{"formula": "Ru solute atom at the [11̄0]-axis Σ11 symmetric tilt CSL boundary on the (332) plane of fcc Cu", "case": "replacing copper 3.6 Å from the grain-boundary plane, one solute atom for every 1.20 nm²", "xc": "DFT (r2SCAN)", "remark": "this method missed its lab check", "segregation energy from a substitutional site in bulk Cu (negative if bound) [eV]": -0.01}